Crystal; Case; Theory; Remark; Result
inward diffusion of F at the Si-terminated C54-TiSi2(111) surface; axes a < b < c, the most weakly bound atom of an adsorbed layer of 4.4 F atoms/nm² (3 per cell), with the others left on the surface, from its most stable site on the surface to that up to 2.15 Å deep; RPBE on rescaled rev-vdW-DF2 geometries; "not checked against measurements; the clean surface is partly reconstructed; metastable, as a structure with another adatom moved lies lower; a lower route may have been missed; the saddle leads to a state with another adatom moved"; overall energy barrier without zero-point correction 3.20 eV
fluorinated m-HfO2(-111) with 18.3 F/nm²; ligand transfer F* + TiCl4 → Cl* + TiFCl3, which hands Cl to a top Hf atom (originally bonded to 5 F and 3 O), 1.31 nm^2 surface supercell; ωB97M-V//r²SCAN+rVV10; "r2SCAN+rVV10 missed its lab check on barriers; a higher saddle may lie on the way; the ligand ends on another atom; the saddle may be that of another motion; the starting site has a lower form; the surface is metastable, as it has a lower form"; maximum energy climb along the path through desorption, from any state to a later one 0.90 eV
AlN(10-10) passivated with OH on Al and H on N, one on each top-layer atom; reaction O-H* + HfCl4 → O-HfCl3* + HCl (first ligand exchange), periodic surface cell, 0.93 nm²; ωB97M-V//r²SCAN+rVV10; "r2SCAN+rVV10 missed its lab check on barriers; a lower path may exist; other bonds change too"; overall barrier height, largest energy difference between any state and a later, higher one, counting desorption 1.46 eV
adsorbate-free Ir(111); "reaction F* + BF2* → BF3 (ligand's removal by a reducing agent's fragment; following BF3 → BF2* + F*; the grafted B is bonded to one Ir of the surface), periodic surface cell, 1.02 nm²"; RPBE//r²SCAN+rVV10; "not checked against measurements; no saddle was found"; overall barrier height, largest energy difference between any state and a later, higher one, counting desorption 0.00 eV
migration of the H atom from a deeper site toward the Al-terminated (110) surface of Al3Ta; θ_H = 1.4 nm⁻², IS: lowest subsurface minimum at depth ≤ 2.15 Å, FS: lowest on-surface minimum; RPBE on rescaled rev-vdW-DF2 geometries; not checked against measurements; overall energy barrier without zero-point correction 0.28 eV
H diffusion toward the bulk at the Cu(111) surface; 2.0 × 10¹⁴ H atoms/cm², from the preferred adsorption site to the preferred site up to 2.15 Å below the surface; BEEF-vdW on rescaled rev-vdW-DF2 geometries; -; overall energy barrier without zero-point correction 0.72 eV
O diffusion toward the bulk at the Rh(111) surface; adsorbed oxygen at 5.3 atoms per nm² (3 per cell), only the most loosely bound atom leaving the adlayer, from its most favorable surface site to its most favorable site at most 2.15 Å below the surface; BEEF-vdW on rescaled rev-vdW-DF2 geometries; not checked against measurements; overall energy barrier without zero-point correction 2.10 eV
H out-diffusion at the W(110) surface; θ_H = 1.8 nm⁻², IS: lowest subsurface minimum at depth ≤ 2.15 Å, FS: lowest on-surface minimum; BEEF-vdW on rescaled rev-vdW-DF2 geometries; -; overall energy barrier without zero-point correction 0.05 eV